First-principles data

C on Se's site in orthorhombic Sb2Se3 (space group Pnma) (on the 4c site with 3 Sb neighbours at a mean 2.87 Å) was studied in DD-RSH-CAM, where its closest carbon–selenium distance, charge state +4 equals 1.82 Å, its carbon displacement from the lattice site in the +4 charge state equals 3.22 Å, its closest carbon–selenium distance, charge state +2 equals 1.80 Å, its carbon displacement from the lattice site in the +2 charge state equals 0.48 Å, its closest carbon–antimony distance, charge state -2 equals 2.10 Å and its carbon displacement from the lattice site in the -2 charge state equals 0.69 Å.